Calculations on a substitutional Si atom in W (tungsten) with DFT (PBEsol) (remark: this method missed its lab check) yield a V_rel of -3.1 Å^3, a slope of the defect formation energy versus biaxial strain in the (110) plane (tensile positive) of 74 meV/% and a formation energy change per unit tensile strain under [100] uniaxial stress of 28 meV/%. Calculations on the reaction Si-H* + MoCl5 → Si-MoCl4* + HCl on α-cristobalite SiO2(101) with 4.9 Si-H per nm² (1.63 nm² cell) with optB88-vdW//r2SCAN+rVV10 (remark: r2SCAN+rVV10 missed its lab check on barriers) yield a ΔE‡ (from the adsorbed state) of 1.37 eV and a TS energy relative to separated reactants of 0.77 eV. Calculations on a vacuum-separated Hf0.5Zr0.5O2 (-101) slab containing 8 cation layers and constructed from the monoclinic structure (space group P21/c) (ordered in alternate Hf and Zr planes, surface peroxide formed by adding 1 O per face to a 35 Å² cell) with r2SCAN+rVV10 (remark: not checked against measurements) yield a relative change in interlayer spacing from the bulk value for cation layers 7 and 8 (layer 1 at the face with the higher vacuum level) of -4.3 %. Calculations on the reaction SiCl3* + H* → SiCl2* + HCl(g) (elimination from an adsorbed fragment; the group's Cl leaves with the other site's H, and its Si atom bonds to that site) at the two atoms of one dimer (Si-SiCl3 and Si-H) on H-terminated Si(001)-(2×1) except at the reaction site (2.36 nm² surface cell) with HSE06-D3(BJ)//r2SCAN+rVV10 (remark: not checked against measurements) yield a reaction energy including product desorption of 2.39 eV, a reaction energy ΔE before by-product desorption, products adsorbed of 2.10 eV and an energy cost of desorbing the gaseous product from the surface of 0.29 eV. Calculations on an In atom (bonded to 6 O at 2.13 to 2.32 Å) in amorphous phase of In-Ga-Zn-O with 2:1:1 cation stoichiometry (defect-free, melt-quenched sample 6) with r2SCAN with semicore states (remark: such values missed their lab check, which had only other elements; a learned potential made the glass) yield a C_Q(¹¹⁵In) of 153 MHz. Calculations on an adlayer of atomic Al on Ni(111) (0.85 nm² cell) with optB88-vdW//rev-vdW-DF2 (remark: not checked against measurements) yield an E_form per adsorbate (mean, 1.2 nm⁻², μ_Al = bulk Al) of -0.73 eV, an E_form per adsorbate (mean, 9.4 nm⁻², μ_Al = bulk Al) of -0.96 eV, an E_form per adsorbate (mean, 11.8 nm⁻², μ_Al = bulk Al) of -0.89 eV, an E_form per adsorbate (mean, 14.2 nm⁻², μ_Al = bulk Al) of -0.83 eV, an E_form per adsorbate (mean, 15.3 nm⁻², μ_Al = bulk Al) of -0.78 eV and an E_form per adsorbate (mean, 18.9 nm⁻², μ_Al = bulk Al) of -0.41 eV. With r2SCAN meta-GGA, we obtain for an O atom (bonded to 4 Zn; 3.52 Å from the defect) at interstitial H (charge -1; as a hydroxyl; nearest metals Zn at 2.2 Å, Zn at 2.4 Å, Zn at 2.4 Å, Zn at 2.4 Å and Zn at 2.4 Å) in amorphous InZnO_x (In/Zn = 1/3) (remark: not checked against measurements; a learned potential made the glass; it may ionize in a larger cell; metals trap two of the electrons, and in HSE06 such forms are almost never as stable as charge +1; without the cell's charged background, about 0.2 eV higher per unit of positive charge; with the core hole its sign may differ) an O 1s binding energy shift in the initial-state approximation, relative to the O mean in the pristine film of 0.28 eV and an O 1s binding energy shift in the initial-state approximation, relative to the same atom without the defect of -0.09 eV. With PBEsol (partly with r2SCAN force constants) + T-matrix and Boltzmann transport, we obtain for a Ga dopant on an Al site in α-alumina [R-3c] (direction-averaged value for charge-neutral defects) (remark: the same calculation in r2SCAN missed its lab check) a phononic thermal conductivity at 300 K with 1 × 10¹⁷ defects per cubic centimeter of 36.5 W m-1 K-1, a lattice thermal conductivity at 300 K for a defect concentration of 1 × 10¹⁸ cm⁻³ of 36.4 W m-1 K-1, a phonon contribution to the thermal conductivity at 300 K with 1 × 10¹⁹ defects per cm³ of 35.7 W m-1 K-1, a lattice thermal conductivity at 300 K for a defect concentration of 1 × 10²⁰ cm⁻³ of 31.2 W m-1 K-1 and a lattice part of the thermal conductivity at 300 K with 1 × 10²¹ defects per cm³ of 20.0 W m-1 K-1. With r2SCAN molecular dynamics, we obtain for one impact of a neutral 35 eV Ar atom on fluorinated monoclinic HfO2(-111), with 18.3 F per nm² (incident along the normal, on a line that passes 1.14 Å from F 1.0 Å above the top and 1.30 Å from Hf 0.5 Å below the top, slab at 0 K) (remark: one trajectory, not a mean) an energy of the most energetic F recoil in the target of 7.33 eV. Calculations on one Ti atom on free-standing pristine monolayer MoS2 in the 1H phase, under 2% biaxial tension with HSE06+rVV10 on r2SCAN+rVV10 geometries (remark: not checked against measurements; assumes that the spin changes freely) yield a through-sheet diffusion barrier from where the atom lands of 0.96 eV. Calculations on an isolated neutral Ca–Lu atom pair (lowest electronic state found, head-on collision, vs. center-of-mass energy) with scalar-relativistic ωB97M-V (remark: not checked against measurements) yield an apsis of the collision at 1000 eV of 0.602 Å and an apsis of the collision at 3000 eV of 0.4298 Å. Calculations on a C dopant on a Si site in β-silicon nitride (charge -3, spin 1/2, about C1 symmetry, nucleus: N with 1 C at 1.45 Å and 2 Si at 1.74 Å, 1.45 Å from the atom with the most spin) with PBEsol on HSE06 geometries (remark: this charge is never the stable one) yield an a_iso(¹⁴N) of -3.63 MHz, a dipolar hyperfine coupling T of ¹⁴N (A∥ = A_iso + 2T) of 3.80 MHz, a ¹⁴N quadrupole coupling constant e²qQ/h of -2.79 MHz and a net spin within the atom's Voronoi cell of 0.083 electrons. Calculations on a pair made of a H interstitial and a monovacancy in cubic diamond (carbon) (charge 0, spin 3/2, about C3v symmetry, nucleus: C with 4 C at 1.49 to 1.55 Å, 1.49 Å from the atom with the most spin, mean of 3 alike) with PBEsol on HSE06 geometries (remark: a state with opposed spins is lower; not HSE06's ground state) yield an isotropic ¹³C hyperfine coupling constant of -5.60 MHz, a dipolar ¹³C hyperfine coupling constant T (A∥ = a_iso + 2T) of 1.05 MHz and a net spin within the atom's Voronoi cell of 0.015 electrons. Calculations on TiHI3(a) + H(a) → TiI3(a) + H2(a) on Al3Ti(110) (Al-terminated) with harmonic transition-state theory on RPBE//rev-vdW-DF2 (remark: the saddle is only one stage's, and another may be higher; DFT didn't follow the whole path) yield a 200 °C forward rate constant per site at unit coverages, log10(k/s⁻¹) of 6.9, a 300 °C forward rate constant per site at unit coverages, log10(k/s⁻¹) of 8.2, a 400 °C forward rate constant per site at unit coverages, log10(k/s⁻¹) of 9.2 and a lg(k_rev/s⁻¹) at 300 °C, site-normalised, unit coverages of 6.5. With r2SCAN-D4//ωB97X-D3(BJ), we obtain for the gas-phase dissociative electron attachment e⁻ + BMe2(StBu) → BMe(StBu) + CH3⁻ (remark: not checked against measurements) a thermodynamic threshold (T = 0 K) of 3.93 eV. With DFT (PBEsol), we obtain for the perovskite phase of SrTiO3 (0% biaxially strained (110) film, R3c structure, pseudo-cubic axes a ≤ b, single-domain fixed-strain response at 0 K) (remark: the same calculation in r2SCAN+rVV10 missed its lab check; functionals disagree on how polar it is; seems to include a switch that may be irreversible; the cell is polar, so this may be a frozen ferroelectric's response; its symmetry isn't settled; omits the quantum motion that keeps real SrTiO3 non-polar) a through-thickness large-signal dielectric constant κ for a ±1 MV/cm field swing of 310, an out-of-plane polarization change ΔP⊥ under a field of 1 MV/cm applied in the stiffer sense of 10.13 μC cm⁻² and a dielectric energy storage density under 1 MV/cm perpendicular to the film for the stiffer field sign of 4.13 J/cm³. With ωB97M-V//ωB97X-D3(BJ), we obtain for gaseous S(OH) (name: hydroxosulfur) a S 3p AO contribution to the excess-electron MO (optimized anion) of 84 %, an O 2p AO contribution to the excess-electron MO (optimized anion) of 14 % and a root-mean-square (RMS) radius of the orbital occupied by the extra electron in the geometry-optimized anion of 1.5 Å. With LAK on r2SCAN geometries, we obtain for an In atom (bonded to 6 O; 2.63 Å from the defect) at interstitial H (charge +1; as a hydroxyl; nearest metals Ga at 2.4 Å, Ga at 2.5 Å, In at 2.6 Å, In at 2.9 Å and In at 3.1 Å) in amorphous InGaO_x (In/Ga = 1/2) (remark: such values missed their lab check, which had only other elements; a learned potential made the glass) a C_Q(¹¹⁵In) of 206 MHz. With r2SCAN meta-GGA, we obtain for Mo (molybdenum) [Im-3m] (under equibiaxial tensile strain in the (111) plane, relaxed along the normal) (remark: past the first instability in r2SCAN) a dilatation (V − V0)/V0 at ε_biaxial = 6% of 7.2 %, a dilatation (V − V0)/V0 at ε_biaxial = 8% of 10.1 %, a dilatation (V − V0)/V0 at ε_biaxial = 10% of 13.0 %, a dilatation (V − V0)/V0 at ε_biaxial = 12% of 16.0 %, a dilatation (V − V0)/V0 at ε_biaxial = 14% of 19.1 % and a dilatation (V − V0)/V0 at ε_biaxial = 16% of 22.0 %. With r2SCAN meta-GGA, we obtain for Sn_Ga + H near the interface of amorphous SiO2 on amorphous InGaZnO4 (in the amorphous InGaZnO4, 0.2 Å away from interface 1) (remark: one site in one model; not checked against measurements) a binding energy (positive if bound) relative to interstitial H 6.0 Å into the amorphous InGaZnO4, Fermi level at the VBM of amorphous InGaZnO4 of -0.26 eV, an EB, positive when bound, relative to interstitial H 6.0 Å deep in amorphous InGaZnO4, EF at the centre of the amorphous InGaZnO4 gap of -0.26 eV and a binding energy (positive if bound) relative to interstitial H 6.0 Å into the amorphous InGaZnO4, Fermi level at the CBM of amorphous InGaZnO4 of -0.26 eV. With B3LYP-D4/C-PCM, we obtain for hydrolytic cleavage of the silicon–oxygen bond of the SiO2 model compound SiF3-OSiF3 by H3O⁺ in aqueous acid (3 additional explicit H₂O, etchant at 1 mol L⁻¹, associative reaction path) (remark: this method missed its lab check; probably too high, as the hydronium must stay beside the bond) a ΔG(lower → upper point) at T = 25 °C using the barrier-determining pair from ωB97M-V of 56.4 kJ mol⁻¹. Calculations on an H atom (neighbours Ga at 1.63 Å (which has 4 O), In at 2.32 Å (5 O); nearest O at 2.58 and 2.59 Å) at an O vacancy holding one H (charge -1; as H on metal; the missing O was bonded to 3 In and 1 Ga; nearest metals Ga at 1.7 Å, In at 2.4 Å, In at 2.6 Å, In at 2.9 Å and In at 3.4 Å) in amorphous phase of In-Ga-Zn-O with 3:1:1 cation stoichiometry with r2SCAN meta-GGA (remark: such values missed their lab check, which had only other elements; a learned potential made the glass; it may ionize in a larger cell; metals trap two of the electrons, and in HSE06 such forms are almost never as stable as charge +1; includes a lasting rearrangement of the glass) yield a ²H NMR quadrupolar coupling parameter C_Q of 0.057 MHz and an electric field gradient asymmetry parameter of 0.22. Calculations on a pair made of a H interstitial and a S dopant on a C site in 4H-silicon carbide (4H polytype, charge +1, Cs symmetry, local vibrational mode: the highest of 3, mainly a stretch of Si-H) with r2SCAN meta-GGA yield a Δω_harm (H→D at the defect) of -618.7 1/cm and a harmonic isotopic frequency ratio ω_H/ωD (D substituted for the H atom of the defect) of 1.398. With r2SCAN with HSE06 band edges, we obtain for Cr on Zn's site in wurtzite ZnO [P63mc] (with the pure elements as reservoirs) (remark: not checked against measurements) a defect formation energy at mid-gap of -1.47 eV and a q minimizing the formation energy E_f(q) at EF = Eg/2 above the VBM of 2 e.